Calculated properties

compound & system & method & remark & result \\
\hline
glassy Hf2Si2O5N2 & reaction Si-O + HBr → Si-Br + H-O of one molecule with one Si-O bond, at one 1.6 Å bond picked for a low transition state and for a low product, with the attacked Si bonded to 3 O and 1 N, and the leaving O to 1 Si and 1 Hf at an angle of 137° to the bond & r2SCAN+rVV10 & a learned potential made the glass; other bonds change too & ZPVE contribution to the reactant-complex energy (w.r.t. the infinitely separated molecule and glass) 0.06 eV \\
phosphosilicate glass with one P to eight Si (modelled as Si32P4O74) & reaction Si-O + H2S → Si-SH + H-O of one molecule with one Si-O bond, at one 1.62 Å bond picked as typical, with the attacked Si bonded to 4 O, and the leaving O to 2 Si at an angle of 148° to the bond & r2SCAN+rVV10 & the glass is a bond-switching model & ZPVE contribution to the reactant-complex energy (w.r.t. the infinitely separated molecule and glass) 0.11 eV; ZPE(TS) − ZPE(free gas) − ZPE(empty glass) 0.03 eV; ZPE-corrected minus uncorrected reaction energy (both measured from the free gas and the empty glass) 0.16 eV \\
glassy Ga2O3 & reaction Ga-O + NH3 → Ga-NH2 + H-O of one molecule with one Ga-O bond, at one 1.88 Å bond picked as typical, with the attacked Ga bonded to 4 O, and the leaving O to 3 Ga at angles of 123° and 136° to the bond & r2SCAN+rVV10 & a learned potential made the glass; other bonds change too & ZPVE contribution to the reactant-complex energy (w.r.t. the infinitely separated molecule and glass) 0.17 eV \\
amorphous SiO2 of low density & reaction Si-O + HCl → Si-Cl + H-O of one molecule with one Si-O bond, at one 1.64 Å bond picked for a low product, with the attacked Si bonded to 4 O, and the leaving O to 2 Si at an angle of 134° to the bond & r2SCAN+rVV10 & the glass is a bond-switching model & ZPVE contribution to the reactant-complex energy (w.r.t. the infinitely separated molecule and glass) 0.03 eV; ZPE-corrected minus uncorrected reaction energy (both measured from the free gas and the empty glass) 0.13 eV \\
amorphous SiBCN with 8 at.% H (Si28B24N54C8H10 model) & reaction B-N + CH3OH → B-OCH3 + H-N of one molecule with one B-N bond, at one 1.46 Å bond picked for a low transition state, with the attacked B bonded to 2 N and 1 C, and the leaving N to 1 B and 2 Si at angles of 109° and 114° to the bond & r2SCAN+rVV10 & the glass is a bond-switching model; this glass's gap and easiest reactions may be those of defects & ZPVE contribution to the reactant-complex energy (w.r.t. the infinitely separated molecule and glass) 0.08 eV \\
glassy Zn2SiO4 & reaction Si-O + CH3OH → Si-OCH3 + H-O of one molecule with one Si-O bond, at one 1.65 Å bond picked as typical, with the attacked Si bonded to 4 O, and the leaving O to 1 Si and 2 Zn at angles of 90° and 161° to the bond & r2SCAN+rVV10 & a learned potential made the glass; other bonds change too; includes a lasting rearrangement of the glass & ZPVE contribution to the reactant-complex energy (w.r.t. the infinitely separated molecule and glass) 0.15 eV \\
borophosphosilicate glass (BPSG) with 3 B and 2 P atoms per 14 Si atoms (Si28B6P4O75 cell) & reaction P-O + HCl → P-Cl + H-O of one molecule with one P-O bond, at one 1.56 Å bond picked as typical, with the attacked P bonded to 4 O, and the leaving O to 1 P and 1 Si at an angle of 147° to the bond & r2SCAN+rVV10 & the glass is a bond-switching model & ZPVE contribution to the reactant-complex energy (w.r.t. the infinitely separated molecule and glass) 0.07 eV; ZPE-corrected minus uncorrected reaction energy (both measured from the free gas and the empty glass) 0.13 eV \\
amorphous GeSe2 & reaction Ge-Se + H2 → Ge-H + H-Se of one molecule with one Ge-Se bond, at one 2.37 Å bond picked as typical, with the attacked Ge bonded to 4 Se, and the leaving Se to 2 Ge at an angle of 98° to the bond & r2SCAN+rVV10 & a learned potential made the glass & ZPVE contribution to the reactant-complex energy (w.r.t. the infinitely separated molecule and glass) 0.04 eV; ZPE-corrected minus uncorrected reaction energy (both measured from the free gas and the empty glass) 0.13 eV \\